compound	space group	functional	remark	result
KLaTi2O6	Fm-3m	rSCAN	doubtful: it includes the strain energy of another functional's geometry	energy relative to the Amm2 phase 49.46 meV per atom
HgSnSeTe	P4/mmm	HSE06	doubtful: it includes the strain energy of another functional's geometry	energy relative to the Amm2 phase -83.47 meV per atom
KLaHf2O6	Fm-3m	PBEsol	-	energy relative to the Amm2 phase 98.00 meV per atom
ordered Sn0.5Ge0.5	P6_3mc	AM05	doubtful: it includes the strain energy of another functional's geometry	energy relative to the Amm2 phase -87.10 meV per atom
SrSnS2	R-3m	RPA@r2SCAN	doubtful: it includes the strain energy of another functional's geometry	energy relative to the Amm2 phase 57.26 meV per atom
tetragonal barium titanium oxide	P4mm	HSE06	doubtful: it includes the strain energy of another functional's geometry	energy relative to the Amm2 phase 1.66 meV per atom
WIr2Co	I4/mmm	r2SCAN	-	energy relative to the Amm2 phase 3.23 meV per atom; Poisson's ratio ν_H in the Hill approximation 0.275; longitudinal sound velocity v_l (polycrystalline) 5.421 km s⁻¹; S-wave velocity of the polycrystalline material 3.020 km s⁻¹; Debye temperature Θ_D from the average sound velocity 417.2 K
ordered SnS0.5Te0.5	P4/mmm	RPA@r2SCAN	-	energy relative to the Amm2 phase 59.07 meV per atom
Ca2BiTaO6	Fm-3m	MACE-MPA-0 (machine-learned potential)	-	energy relative to the Amm2 phase 201.9 meV per atom